| crystal | space group | system | theory | remark | result |
|---|---|---|---|---|---|
| Co2AlGe | P4/mmm | with the lattice vectors of Co2AlSi | r2SCAN | - | mean distance to the nearest neighbour 2.413 Å; mean distance from the Ge site to its 8 nearest neighbours 2.413 Å |
| AgRhS2 | R-3m | - | PET-OMat-S (machine-learned potential) | without LO-TO splitting | highest zone-center phonon frequency 381 cm⁻¹ |